Calculated properties

r2SCAN gives La3Au2Sn4 [C2/m] a mean distance between the tin site and the 3 closest atoms of 2.780 Å.